formula  case  functional  remark  result
OH-terminated amorphous SiO₂ (4.1 OH nm⁻²)  reaction [C2H3O2]* + RuCpEt(CO)2 → [C2H3O2]Ru(C5H5)Et(CO)* + CO (RuCpEt(CO)2 = dicarbonyl(cyclopentadienyl)(ethyl)ruthenium) at a full inhibitor layer of acetic acid (bound by AcOH + OH* → C2H3O2* + H2O; 3.4 per nm²), less one molecule per cell,, 1.45 nm² cell  HSE06-D3(BJ)//r2SCAN+rVV10  not checked against measurements; an unconfirmed saddle; one patch of a glass that a learned potential made; the slab has a lower form  transition-state energy (relative to the separated reactants) 1.95 eV; activation barrier (from the adsorbed state) 2.69 eV
amorphous InGaZnO4 with 6.9 OH per nm²  reaction [C6H5N]H* + Ru(EtCp)2 → [C6H5N]Ru(EtCp)* + EtCpH (Ru(EtCp)2 = bis(ethylcyclopentadienyl)ruthenium) at a full inhibitor layer of aniline (bound by aniline + OH* → C6H6N* + H2O; 4.3 per nm²), 1.16 nm² cell, gas at 10 Pa  transition-state theory on HSE06-D3(BJ)//r2SCAN+rVV10  not checked against measurements; from a constrained structure, not a true saddle; its electronic state is in doubt; one patch of a glass that a learned potential made; the final products' energy is unknown; the slab has a lower form; with estimated vibrations  log10 of the net rate per site in s⁻¹, ignoring competing reactions (150 °C) -76.0; log10 of the net rate per site in s⁻¹, ignoring competing reactions (250 °C) -61.7; log10 of the net rate per site in s⁻¹, ignoring competing reactions (350 °C) -52.0
Si(100)-(2×1):H with one H per dimer atom  tetraisopropoxohafnium adsorbed, 2.36 nm² cell  HSE06-D3(BJ)//r2SCAN+rVV10  not checked against measurements  molecular adsorption energy (negative if bound) -0.94 eV
amorphous Ta2O5 with 4.7 OH per nm²  reaction O-H* + Ru(cymene)(chd) → O-Ru(chd)(cymene·H)* (Ru(cymene)(chd) = (1,3-cyclohexadiene)(p-cymene)ruthenium), 1.27 nm² cell  HSE06-D3(BJ)//r2SCAN+rVV10  r2SCAN+rVV10 missed its lab check on barriers; a lower path may exist; one patch of a glass that a learned potential made; the slab has a lower form  activation barrier (from the adsorbed state) 1.71 eV; transition-state energy (relative to the separated reactants) -0.01 eV
bare Ru(10-10)  reaction MoO2Cl2 → MoOCl2* + O* at a full inhibitor layer of aniline (bound by aniline → C6H6N* + ½ H2; 3.3 per nm²), 0.92 nm² cell  r2SCAN+rVV10  not checked against measurements; an unconfirmed saddle; r2SCAN+rVV10's magnetism here may be an artefact; the inhibitors move aside, over an unknown barrier  transition-state energy (relative to the separated reactants) -1.43 eV; shift of the transition-state energy by the inhibitor (inhibited less uninhibited surface, each at its best site) 2.70 eV
bare TiN(100)  reaction [C2H6N]* + RuCpEt(CO)2 → [C2H6N]Ru(C5H5)Et(CO)* + CO (RuCpEt(CO)2 = dicarbonyl(cyclopentadienyl)(ethyl)ruthenium) at a full inhibitor layer of bis(dimethylamino)dimethylsilane (bound by SiMe2(NMe2)2 → SiC4H12N* + C2H6N*; 1.1 per nm²), 1.78 nm² cell, gas at 10 Pa  transition-state theory on rev-vdW-DF2//r2SCAN+rVV10  not checked against measurements; an unconfirmed saddle; its electronic state is in doubt; with estimated vibrations  log10 of the net rate per site in s⁻¹, ignoring competing reactions (150 °C) -24.2; log10 of the net rate per site in s⁻¹, ignoring competing reactions (250 °C) -20.0; log10 of the net rate per site in s⁻¹, ignoring competing reactions (350 °C) -17.1
bare cubic TaN(100), distorted  reaction MoOF4 → MoF4* + O*, 1.54 nm² cell  rev-vdW-DF2//r2SCAN+rVV10  not checked against measurements; a structure isn't fully relaxed; its electronic state is in doubt; other bonds change too; the ideal slab's distortion is peculiar to this cell  reaction energy (from the separated reactants to the adsorbed products) -5.90 eV
wurtzite CoO(0001) with 5.7 bridging OH per nm² (a model of cobalt's native oxide)  reaction O-H* + Ru(tmm)(CO)3 → O-Ru(CO)3(tmm·H)* (Ru(tmm)(CO)3 = tricarbonyl(trimethylenemethane)ruthenium) at a full inhibitor layer of butylphosphonic acid (bound by BuPO3H2 → PC4H10O3* + H*; 2.8 per nm²), 1.40 nm² cell  r2SCAN+rVV10  a surface atom is drawn up, over an unknown barrier; an unconfirmed saddle; other bonds change too  reacting H-C distance at the transition state 2.89 Å; reacting Ru-O distance at the transition state 2.61 Å; reacting O-H distance at the transition state 0.97 Å; reacting Ru-C distance at the transition state 3.22 Å
hydroxylated w-ZnO(0001) with 5.6 bridging OH nm⁻²  MoCl5 adsorbed on a full inhibitor layer of (dimethylamino)trimethylsilane (bound by SiMe3(NMe2) + H* → SiC3H9* + C2H7N; 2.8 per nm²), 1.44 nm² cell  optB88-vdW//r2SCAN+rVV10  not checked against measurements; the polar slab has an unscreened field  molecular adsorption energy (negative if bound) -0.61 eV
amorphous HfO2 with 6.7 OH per nm²  reaction acetone → C3H5O* + H* (as an enolate), 1.19 nm² cell, gas at 10 Pa  transition-state theory on HSE06-D3(BJ)//r2SCAN+rVV10  r2SCAN+rVV10 missed its lab check on sticking probabilities; a by-product's leaving isn't counted; one patch of a glass that a learned potential made; the product can fall back, so it assumes a further step that takes 1 s; with estimated vibrations  log10 of the net rate per site in s⁻¹, ignoring competing reactions (150 °C) -8.3; log10 of the net rate per site in s⁻¹, ignoring competing reactions (250 °C) -9.6; log10 of the net rate per site in s⁻¹, ignoring competing reactions (350 °C) -10.5; log10 of the net rate per site in s⁻¹, ignoring competing reactions (450 °C) -11.2
clean W(110)  reaction Hf(NMe2)4 → C8H23HfN4* + H* (by C-H scission; Hf(NMe2)4 = tetrakis(dimethylamido)hafnium) at a full inhibitor layer of (tert-butyl)(dimethylamino)dimethylsilane (bound by SiMe2(tBu)(NMe2) → SiC8H20N* + ½ H2; 2.0 per nm²), 1.48 nm² cell, gas at 10 Pa  transition-state theory on r2SCAN+rVV10  not checked against measurements; the inhibitors move aside, over an unknown barrier; with estimated vibrations  Arrhenius activation energy of the reaction from the adsorbed state (250 °C) 2.21 eV; log10 of the prefactor of the reaction from the adsorbed state in s⁻¹ (250 °C) 8.5; log10 of the rate constant of the reaction from the adsorbed state in s⁻¹ (250 °C) -12.8; log10 of the reaction probability per collision (250 °C) -25.8
model Ru native oxide: disordered RuO₂ overlayer on Ru(0001), 3.8 OH per nm²  reaction O-H* + Ru(EtCp)2 → O-Ru(EtCp)* + EtCpH (Ru(EtCp)2 = bis(ethylcyclopentadienyl)ruthenium) at a full inhibitor layer of pyridine (bound by pyridine → pyridine*; 1.9 per nm²), 1.57 nm² cell  rev-vdW-DF2//r2SCAN+rVV10  not checked against measurements; its electronic state is in doubt; one patch of a glass that a learned potential made; the reference layer relaxed to a lower form  reaction energy (from the separated reactants to the adsorbed products) 0.47 eV